Calculated properties

r²SCAN gives GaMnPo₂ (No. 164) a shear elastic modulus of 8 GPa and a modulus of elasticity of 21 GPa.
the RPA on formation and cohesion (on r²SCAN's orbitals) gives intermetallic Ti₂Sn (No. 194) an E_coh (RPA) of 4.57 eV atom⁻¹.
r²SCAN+U+rVV10 predicts that Ni₁₆O₁₇H₂ (No. 164) has a maximum on-site magnetic moment of 1.67 μ_B, a spontaneous magnetization of 0.00 T and an energetic preference for ferromagnetism over the lowest-lying alternative ordering of -105 meV per magnetic atom.
r²SCAN+rVV10 predicts that magnesium tin nitride (No. 166) has a density of 6.38 g/cm3 and an atomization energy per atom of 4.24 eV atom⁻¹.
r²SCAN predicts that zinc pyrovanadate (No. 2) has a shear elastic modulus of 41 GPa and a modulus of elasticity of 108 GPa.
PBEsol+DMFT at 600 K with a fixed double counting predicts that intermetallic Ti₄Mo₂Mn₇ (No. 166) (double counting: fixed, bands: pbesol, kelvin: 600) has a proportion of states on the magnetic ions at the poorer edge of the DMFT band gap, defined as 0 if the gap is absent or set by a broad band of 0.00 %.
HSE predicts that LiRb₃Ge₂Si₂ (No. 62) has a calculated energy gap of 1.9 eV.
r²SCAN gives the (110) surface of NbAu₂SbO₆ (No. 12) an E_surf of 0.7 J/m².
HSE gives Pd₄Hg₄CdTe (palladium mercury cadmium telluride) (No. 115) a calculated energy gap of 0.0 eV.
r²SCAN+U gives post-perovskite diiron trioxide (No. 63) a density of 5.55 g/cm3 and an energy above the lowest-energy combination of other phases of 176 meV per atom. Measurements on Fe2O3 (hematite, R-3c) find a density of 5.2 g/cm³ (298 K).
r²SCAN predicts that Sc₃S₄ (scandium sulfide) (No. 227) has a density of 2.84 g/cm3, an atomization energy per atom of 5.49 eV atom⁻¹ and a DOS at E_F of 0.618 per eV per atom.
r²SCAN predicts that ZrGaSi₂ (zirconium gallium silicide) (No. 51) has a formation energy per atom of -0.5 eV atom⁻¹.
r²SCAN predicts that MoTcP₂ (molybdenum technetium phosphide) (No. 25) has a density of 7.50 g/cm3, an energy above the lowest-energy combination of other phases of 55 meV per atom, an atomization energy per atom of 5.28 eV atom⁻¹ and a DOS at E_F of 0.42 per eV per atom.
r²SCAN+rVV10 gives BiSnF₅ (bismuth tin fluoride) (No. 99) a density of 6.67 g/cm3, an energy above the lowest-energy combination of other phases of 106 meV per atom and an atomization energy per atom of 3.96 eV atom⁻¹.
r²SCAN predicts that BaMnGe (barium manganese germanide) (No. 129) has a calculated energy gap of 0.0 eV.
r²SCAN+rVV10 gives RhAu₃Sb₂ (rhodium gold antimonide) (No. 166) a density of 12.76 g/cm3, an energy above the lowest-energy combination of other phases of 171 meV per atom, an atomization energy per atom of 3.89 eV atom⁻¹ and a DOS at E_F of 0.41 per eV per atom.
r²SCAN+rVV10 predicts that BiAlTe₂ (bismuth aluminum telluride) (No. 11) (no spin) has a mean atomic volume of 37 Å^3/atom.
HSE predicts that aluminium nitride (No. 216) has a calculated energy gap of 4.5 eV. As measured, AlN (F-43m) has a band gap of 5.34 eV (zinc blende, indirect).
r²SCAN+U predicts that cobaltic fluoride (No. 15) has a calculated direct gap E_g^dir of 2.25 eV.
r²SCAN gives the (105) surface of copper niobium sulfide (No. 82) an E_surf of 0.4 J/m².
r²SCAN predicts that the (100) surface of Ti8Fe16AlSi7 (Fm-3m) (no spin) has an E_surf of 3.5 J/m².
r²SCAN predicts that Ga₂SrAs₂O₇ (No. 155) has a density of 4.18 g/cm3, an energy above the lowest-energy combination of other phases of 10 meV per atom and an atomization energy per atom of 4.77 eV atom⁻¹.
r²SCAN+rVV10 gives the (010) surface of Li3GaBi2 (Ibam) an E_surf of 0.4 J/m².
r²SCAN+U+rVV10 predicts that CrNbO₅ (chromium niobium oxide) (No. 2) has a mean atomic volume of 13 Å^3/atom.